Formula	Space group	Case	Theory	Remark	Electron effective mass [m_e]
Ca2In2S5	P-3m1	sheet, 2 layers	r2SCAN+D3(BJ)	-	0.21
orthorhombic Na2LiBa3SbBi2	Amm2	-	hybrid DFT (HSE06)	-	0.17
monoclinic ordered Cs0.5Rb1.5AgP0.5As0.5	Pm	-	DFT (r2SCAN)	-	0.39
rhombohedral CdAt2	R-3m	-	DFT (PBEsol)	-	0.12
rhombohedral ZnAlPS	R3m	-	hybrid DFT (HSE06)	doubtful	0.36
SrScAgTe3	P21/m	-	HISS+SOC	-	0.42
monoclinic Hf3SnS8	P2/m	-	r2SCAN+D3(BJ)	-	0.44
monoclinic Cs2BaCd2S4	C2/m	-	DFT (PBEsol)	-	0.28
trigonal PoBiBr	P3m1	free-standing 2D crystal, 2 monolayers	r2SCAN+D3(BJ)	-	0.18
rhombohedral ZrSHCl	R3m	-	GLLB-SC	-	1.06
monoclinic Li2AgAsSeS3	Cm	-	hybrid DFT (HSE06)	doubtful	0.58
tetragonal AgCd2BSe4	I-4	-	revTPSS	-	0.08
beta-silver tetraiodocadmate	I-42m	-	HLE16	-	0.59
orthorhombic Ca2CdSbBi	Cmc21	-	HISS	-	0.28
monoclinic Rb6Li2Ag4Bi3Sb	Cm	-	DFT (r2SCAN)	-	0.30
In6AlGa3P4As6	Pm	-	MGGAC	-	0.12
orthorhombic ScAgSnS3	Cmcm	-	GAM	-	0.48
tetragonal AgCuAl2Te4	I-42m	-	SOGGA	-	0.10
monoclinic Ca2Pd2TeSeO12	C2	-	DFT (r2SCAN)	-	2.79
hexagonal molybdenum(IV) telluride (MoTe2)	P-6m2	-	DFT (PBEsol)	doubtful	0.61
orthorhombic Sr2MgSb2	Cmc21	-	SCAN+rVV10	-	0.30
rhombohedral Bi2Se2Te	R3m	free-standing 2D crystal, 2 monolayers	DFT (LDA)	-	0.09
monoclinic ordered Ba1.5Sr0.5MgSi2O7	Cm	-	mBJ	-	0.56
tetragonal ordered Mg0.5Cd0.25Hg0.25Se	I-4	-	HLE17	-	0.21